{"formula": "HfAg2BeTe3Se", "sg": "P1, triclinic", "xc": "DFT-HSE06", "calculated direct band gap [eV]": 2.220, "hole effective mass (harmonic mean over directions) [m0]": 0.642}
{"formula": "Ga2Al2As3Sb", "sg": "C2", "xc": "optB86b-vdW", "calculated direct band gap [eV]": 0.692}